First-principles data

Task: estimate the rev-vdW-DF2//r²SCAN+rVV10 result for GaCl3 on partially silylated alpha-cristobalite SiO2(101) with 2.4 OSiMe3 and 2.4 OH per nm² (molecular adsorbate, areal density 0.61 nm⁻²) (remark: not checked against measurements; distant slab atoms move, so it may depend on the cell's size; one of several forms of this termination; counts from the monomer, though the vapour can be largely dimers).
Answer: adsorption energy, negative when adsorption is favourable -0.93 eV